Simulation summary

Compound	Symmetry	System	Theory	Result
TlCuSn2S4	Cmcm	-	r2SCAN meta-GGA	colour CIELAB (L*) 59; colour CIELAB (a*) 2; colour CIELAB (b*) -9; colour CIELAB (C*) 9
Sr4Sn4O11	Pm	119Sn Mössbauer spectrum	r2SCAN meta-GGA	mean isomer shift against CaSnO3 or SnO2 0.47 mm/s
ZrIrAs	Imm2	-	r2SCAN meta-GGA	formation energy -0.99 eV per atom
C10H9BrClNO2	P2_1	-	r2SCAN+rVV10	elastic constant (C11) 26.0 GPa; elastic constant (C12) 9.2 GPa; elastic constant (C13) 12.6 GPa; elastic constant (C22) 23.4 GPa; elastic constant (C23) 11.6 GPa; elastic constant (C33) 28.5 GPa
SbO(PO4)	C2/c	-	r2SCAN meta-GGA	mean Bader charge (Sb) 3.24 e; mean Bader charge (P) 3.91 e; mean Bader charge (O) -1.43 e
Mg2Pd4Zn3	C2/m	-	r2SCAN meta-GGA	interband ε2 (0.5 eV) 46; interband ε2 (0.75 eV) 34; interband ε2 (1 eV) 25; interband ε2 (1.25 eV) 18; interband ε2 (1.5 eV) 15; interband ε2 (2 eV) 9.9
ScMn6Ge6	P6/mmm	-	r2SCAN meta-GGA	electrons per atom (filled shells, Sc 3d) 2.0; band centre from the Fermi level (filled shells, Sc 3d) -2.21 eV; electrons per atom (filled shells, Mn 3d) 5.9; band centre from the Fermi level (filled shells, Mn 3d) -2.10 eV; electrons per atom (filled shells, Ge 4s) 1.4; band centre from the Fermi level (filled shells, Ge 4s) -9.00 eV
CsZnAcF6	Imma	-	HSE06 hybrid DFT	calculated least direct gap 7.01 eV; calculated band gap with spin-orbit coupling 6.99 eV; calculated least direct gap with spin-orbit coupling 7.01 eV